DFT results

Boltzmann equation in r²SCAN+rVV10, with Ba's mass set to 173 gives Ba2Pr3As4Br [R-3m] (temperature: 300, mass of: Ba, mass: 173.0) an average phonon linewidth-to-frequency ratio at 300 K from the r2SCAN Boltzmann transport equation with the mass of one element modified of 0.82 %, a wave-like tunneling fraction of the lattice thermal conductivity at 300 K from the Boltzmann transport equation in r2SCAN with the mass of one element altered of 2.78 %, a r2SCAN BTE 4ph share of heat-carrying phonon scattering at T = 300 K with mass substitution on one element of 15.8 % and a Λ50 at 300 K (phonon BTE, r2SCAN, mass of one element changed) of 22.4 nm.
Boltzmann equation in r²SCAN, with Ag's mass set to 27 predicts that ScAgSe2 [No. 156] (temperature: 300, mass of: Ag, mass: 27.0) has an average phonon linewidth-to-frequency ratio at 300 K from the r2SCAN Boltzmann transport equation with the mass of one element modified of 26.3 %.
Boltzmann equation in r²SCAN, with S's mass set to 16 gives Be4B6O12S [No. 217] (temperature: 300, mass of: S, mass: 16.0) an average phonon linewidth-to-frequency ratio at 300 K from the r2SCAN Boltzmann transport equation with the mass of one element modified of 0.22 % and a r2SCAN BTE 4ph share of heat-carrying phonon scattering at T = 300 K with mass substitution on one element of 2.4 %.
Boltzmann equation in r²SCAN, with F's mass set to 58.7 gives PdF2-type NiF2 [No. 205] (temperature: 300, mass of: F, mass: 58.7) an average phonon linewidth-to-frequency ratio at 300 K from the r2SCAN Boltzmann transport equation with the mass of one element modified of 1.13 %, a wave-like tunneling fraction of the lattice thermal conductivity at 300 K from the Boltzmann transport equation in r2SCAN with the mass of one element altered of 4.71 %, a r2SCAN BTE 4ph share of heat-carrying phonon scattering at T = 300 K with mass substitution on one element of 8.5 % and a Λ50 at 300 K (phonon BTE, r2SCAN, mass of one element changed) of 12.2 nm.
Boltzmann equation in r²SCAN, with In's mass set to 204.4 predicts that Na2In2Mo9Se11 [C2/c] (temperature: 300, mass of: In, mass: 204.4) has an average phonon linewidth-to-frequency ratio at 300 K from the r2SCAN Boltzmann transport equation with the mass of one element modified of 3.40 %, a wave-like tunneling fraction of the lattice thermal conductivity at 300 K from the Boltzmann transport equation in r2SCAN with the mass of one element altered of 48.46 %, a r2SCAN BTE 4ph share of heat-carrying phonon scattering at T = 300 K with mass substitution on one element of 23.9 % and a Λ50 at 300 K (phonon BTE, r2SCAN, mass of one element changed) of 6.9 nm.
Boltzmann equation in r²SCAN, with Zr's mass set to 47.9 gives ordered Zr0.5Ti0.5RuRhAl [No. 115] (temperature: 300, mass of: Zr, mass: 47.9) an average phonon linewidth-to-frequency ratio at 300 K from the r2SCAN Boltzmann transport equation with the mass of one element modified of 0.40 %, a wave-like tunneling fraction of the lattice thermal conductivity at 300 K from the Boltzmann transport equation in r2SCAN with the mass of one element altered of 1.00 %, a r2SCAN BTE 4ph share of heat-carrying phonon scattering at T = 300 K with mass substitution on one element of 3.0 % and a Λ50 at 300 K (phonon BTE, r2SCAN, mass of one element changed) of 42.2 nm.
Boltzmann equation in r²SCAN, with Gd's mass set to 91.2 gives GdZr2Ni2RuSb3 [P3m1] (temperature: 300, mass of: Gd, mass: 91.2) an average phonon linewidth-to-frequency ratio at 300 K from the r2SCAN Boltzmann transport equation with the mass of one element modified of 0.60 %, a wave-like tunneling fraction of the lattice thermal conductivity at 300 K from the Boltzmann transport equation in r2SCAN with the mass of one element altered of 2.03 %, a r2SCAN BTE 4ph share of heat-carrying phonon scattering at T = 300 K with mass substitution on one element of 6.6 % and a Λ50 at 300 K (phonon BTE, r2SCAN, mass of one element changed) of 30.0 nm.
Boltzmann equation in r²SCAN, with Na's mass set to 132.9 gives NaAlTe2 [P-1] (temperature: 300, mass of: Na, mass: 132.9) an average phonon linewidth-to-frequency ratio at 300 K from the r2SCAN Boltzmann transport equation with the mass of one element modified of 10.79 %.
Boltzmann equation in r²SCAN, with Tl's mass set to 39 gives TlGeTaO5 [No. 33] (temperature: 300, mass of: Tl, mass: 39.0) an average phonon linewidth-to-frequency ratio at 300 K from the r2SCAN Boltzmann transport equation with the mass of one element modified of 4.52 %, a wave-like tunneling fraction of the lattice thermal conductivity at 300 K from the Boltzmann transport equation in r2SCAN with the mass of one element altered of 54.18 %, a r2SCAN BTE 4ph share of heat-carrying phonon scattering at T = 300 K with mass substitution on one element of 18.5 % and a Λ50 at 300 K (phonon BTE, r2SCAN, mass of one element changed) of 10.7 nm.